According to r2SCAN+rVV10, the (001) facet of Li2Pt3B in P4_332, #212 (film thickness 5.1 Å) has a work function of 4.44 eV.
According to PBE, the (110) facet of MoGeSi in I4mm, #107 (film thickness 7.0 Å) has a work function of 4.22 eV.
At the rev-vdW-DF2 level, the (110) facet of ordered Hf0.5Ti0.5C in P4/mmm, #123 (film thickness 8.9 Å) shows a work function of 4.34 eV.
At the optB88-vdW level, the (001) facet of Hf2ZrC3 in Immm, #71 (film thickness 19.8 Å) shows a work function of 3.93 eV.
According to PBEsol, the (110) facet of CuSe in F-43m, #216 (film thickness 7.6 Å) has a work function of 5.57 eV.
According to PBE, the (001) facet of Au4Ag in Immm, #71 (film thickness 7.4 Å) has a work function of 4.99 eV.
According to PBEsol, a thin (110)-oriented layer of ordered Mg0.5Zn0.5O (~8 Å slab cut parallel to {100} of the cubic parent structure, with Fe occupying the outermost Zn sites) has a work function of 2.71 eV.
At the PBEsol level, the (100) facet of ordered CoGe0.5Si0.5 in P2_1, #4 (film thickness 9.1 Å) shows a work function of 4.61 eV.